First-principles data

Formula & Method & Remark & Reaction energy (each species adsorbed separately) [eV] \\
\hline
elementary step cyclo[CCH(O)CH$_2$CH$_2$CHCH]* → cyclo[CCH(O)CH$_2$CHCHCH]* + H* on the Ru(10$\bar{1}$1) surface & optB88-vdW//rev-vdW-DF2 & not checked against measurements & -0.39 \\
splitting of an adsorbed C$_2$H$_6$ molecule into 2 CH$_3$ adspecies on Mo(111) & RPBE//rev-vdW-DF2 & not checked against measurements & 0.02 \\